According to PET-MAD-S 1.6 (machine-learned potential), trigonal BiPbCsF₆ (space group P312) has a minimum optical phonon frequency ω_min at the Γ point (imaginary modes negative) of -80.09 cm-1.

According to DFT (PBEsol), orthorhombic Cu₃AsS₄ (-0.5% biaxial strain in the (100) plane) has a minimum optical phonon frequency ω_min at the Γ point (imaginary modes negative) of 59.50 cm-1.